{"formula": "atomic Cl adsorbed on fluorinated hexagonal La2O3(0001), with 15.0 F per nm²", "case": "coverage 0.83 per nm²", "xc": "HSE06-D3//r2SCAN+rVV10", "remark": "not checked against measurements; one of several forms of this termination; the surface is metastable, as it has a lower form", "adsorption energy (negative if bound) [eV]": -1.23, "adsorption energy (against half a free Cl2 molecule) [eV]": 0.09}
{"formula": "dissociative ionization of gaseous Ir(CO)2(NO) to Ir(CO)2⁺ + NO + 2e⁻ by electron impact", "xc": "r2SCAN-D4//ωB97X-D3(BJ)", "remark": "not checked against measurements; a ground state's spin is unsure", "thermochemical threshold energy at 0 K [eV]": 11.10}
{"formula": "CH2CCHCCH2(ads) on RhAl(110) with Al/Rh termination", "xc": "rev-vdW-DF2", "remark": "this method missed its lab check", "formation energy (against CH4(g) and H2(g)) [eV]": 5.34}
{"formula": "a-SiO2 slab with 4.1 surface OH per nm²", "case": "reaction O-[C8H11O2Si]* + HfCp(NMe2)3 → O-Hf(C5H5)(NMe2)2* + [C8H11O2Si]NMe2 (HfCp(NMe2)3 = (cyclopentadienyl)tris(dimethylamido)hafnium) at a full inhibitor layer of trimethoxy(phenyl)silane (bound by SiPh(OMe)3 + H* → SiC8H11O2* + CH4O; 2.1 per nm²), 1.45 nm² cell, gas at 10 Pa", "xc": "transition-state theory on HSE06-D3(BJ)//r2SCAN+rVV10", "remark": "not checked against measurements; one patch of a glass that a learned potential made; the slab has a lower form; with estimated vibrations", "log10 of the net rate per site in s⁻¹, ignoring competing reactions (150 °C)": -31.1, "log10 of the net rate per site in s⁻¹, ignoring competing reactions (250 °C)": -26.4, "log10 of the net rate per site in s⁻¹, ignoring competing reactions (350 °C)": -23.2}
{"formula": "gaseous AlH(SiMe3)⁺", "case": "singlet, cation of: hydrido(trimethylsilyl)aluminium", "xc": "ωB97X-D3(BJ)", "Al-H distance (center to ligand) [Å]": 1.573, "Al-Si distance [Å]": 2.489, "H-Al-Si angle [degrees]": 180}
{"formula": "a-HfO2 slab with 6.7 surface OH per nm²", "case": "reaction Ru(tmm)(CO)3 → Ru(tmm)(CO)2* + CO (Ru(tmm)(CO)3 = tricarbonyl(trimethylenemethane)ruthenium) at a full inhibitor layer of (dimethylamino)trimethylsilane (bound by SiMe3(NMe2) + H* → SiC3H9* + C2H7N; 2.5 per nm²), less one molecule per cell,, 1.19 nm² cell, gas at 10 Pa", "xc": "transition-state theory on r2SCAN+rVV10", "remark": "not checked against measurements; one patch of a glass that a learned potential made; with estimated vibrations", "Arrhenius activation energy of desorption of the gaseous product (250 °C) [eV]": 0.22, "log10 of the prefactor of desorption of the gaseous product in s⁻¹ (250 °C)": 13.9, "log10 of the rate constant of desorption of the gaseous product in s⁻¹ (250 °C)": 11.7}
{"formula": "a 5-layer stack of BN in Ab Bc Cb Ba Ac stacking", "case": "sites lettered from the bottom, anions in capitals", "xc": "r2SCAN+rVV10", "remark": "not checked against measurements", "mean electrostatic potential at layer 2's atoms minus layer 1's (from the bottom) [mV]": 142.4, "electron transfer upward from layer 1 to layer 2 [×10¹² cm⁻²]": -3.29, "mean electrostatic potential at layer 3's atoms minus layer 2's (from the bottom) [mV]": 6.4, "electron transfer upward from layer 2 to layer 3 [×10¹² cm⁻²]": 0.01, "mean electrostatic potential at layer 4's atoms minus layer 3's (from the bottom) [mV]": 119.5, "electron transfer upward from layer 3 to layer 4 [×10¹² cm⁻²]": -3.22}
{"formula": "the gas-phase dissociation SiF2(OMe) → SiF(OMe) + F", "xc": "PBE0-D3(BJ)//ωB97X-D3(BJ)", "remark": "not checked against measurements", "bond dissociation energy at 0 K [eV]": 4.49}
{"formula": "the aqueous cleavage of the Si-N bond of Si(NH2)2(OH)-NHSiH3 (a cluster model of silicon nitride) by water (helped by F⁻)", "case": "3 further explicit waters, etchant at 1 mol/L, associative path", "xc": "LC-ωPBE-D3(BJ)/SMD//B3LYP-D4", "remark": "this method missed its lab check; ωB97M-V's Si-N barriers are far below those from measured etch rates", "Gibbs energy barrier at 25 °C (largest rise from the reactants or any minimum reached first) [kJ/mol]": 77.0, "log10 of the Eyring rate per bond in s⁻¹ (25 °C, 1 mol/L of etchant)": -0.7}
{"formula": "gaseous [FeCl2]2", "xc": "PBE0-D3(BJ)", "remark": "a ground state's spin is unsure", "shortest Fe-Cl distance (centre to ligand) [Å]": 2.127, "longest Fe-Cl distance (centre to ligand) [Å]": 2.305, "intrinsic atomic orbital charge on the central Fe [e]": 1.17, "Bader charge on the central Fe [e]": 1.24, "distance between the two central atoms [Å]": 3.047}
{"formula": "Pca2₁ HfO2 with 3.12% Sr on cation sites, compensated by vacancies on 1.56% of O sites", "case": "(001) film at +3% biaxial strain, one quasi-random Hf31SrO63 cell, single domain, axis 1 the long one and 3 along the polarization as counted from fluorite", "xc": "r2SCAN+rVV10", "clamped-ion piezoelectric constant e33 [C/m²]": 0.49, "internal-strain part of the piezoelectric constant e33 [C/m²]": -3.27, "clamped-ion elastic constant C33 [GPa]": 413}
{"formula": "Cd replacing Al at the 180° (10-10) DW in wurtzite-phase AlN", "case": "the zigzag inversion boundary IDB*, charge -1, one defect per 93 Å² of wall, wall moving held flat", "xc": "PBEsol on r2SCAN+rVV10 geometries", "remark": "not checked against measurements; uncorrected for its images' field, which can attract the wall", "barrier for the wall to step through the defect (easier direction) [eV]": 3.012, "barrier for the wall to step through the defect (harder direction) [eV]": 3.295, "highest overall climb for the wall to pass the defect (easier direction) [eV]": 3.270, "highest overall climb for the wall to pass the defect (harder direction) [eV]": 3.308}